Calculated properties

r2SCAN run on Ir₃Si (space group #140), substitutional rhodium on the iridium site (RhIr) (13-fold site), 16.7% Rh finished: density of states within about 0.4 eV of the Fermi level = 0.603 states/eV per atom
r2SCAN run on BaRh₂Sb (space group #166), substitutional silicon on the antimony site (SiSb), 1 in 8 finished: density of states within about 0.4 eV of the Fermi level = 0.466 states/eV per atom
PET-OMat-S (machine-learned potential) run on Ge8S3Se5 (space group P1), neutral Ge vacancy (site 1 of 6), 32-atom cell, from the pure elements (remark: doubtful: it includes the strain energy of another functional's geometry) finished: formation energy = 1.0 eV
r2SCAN run on In6GaP4As3 (space group Cm), Sn substituting for As (next to 4 In), 1 in 9 finished: substitution energy = 1.8 eV
rMS-RPBEl run on MgPdGa (space group #107) (remark: doubtful: it includes the strain energy of another functional's geometry) finished: formation energy = -0.6 eV per atom
HSE12 run on CuHfNS (space group R-3m), (11-20) surface, 7.2 Å film finished: electron affinity = 3.8 eV
r2SCAN run on Y₂Co₅Ni₅ (space group #47), substitutional platinum on the nickel site (PtNi) (next to 4 Co and 4 Ni), 1 in 10 finished: substitution energy = -1.2 eV
PBEsol run on Si3CGe2 (space group C2221), neutral C-on-Si antisite (next to 1 C), 24-atom cell finished: calculated gap between filled and empty levels = 0.156 eV
PBEsol run on LaAu₄(001) (space group #139), 4.8 Å film (remark: doubtful) finished: work function = 4.0 eV
HSE06 run on Tl₂SnTe₅ (space group #69), substitutional bismuth on the tellurium site (BiTe) (site 2 of 4), 1 in 20 finished: calculated gap between filled and empty levels = 0.000 eV
r²SCAN+D3(BJ) run on In₅Ga₃Te₂Se₄S₂ (space group #6) finished: mean electron effective mass = 0.15 electron masses
r2SCAN run on NbWMoCu (space group #216), substitutional cobalt on the copper site (CoCu), 1 in 8 (remark: doubtful: the moment doesn't fit the electron count, so bands are partly filled on this k-mesh) finished: net spin moment of the cell = 1.165 μB, largest spin moment on one atom = 1.730 μB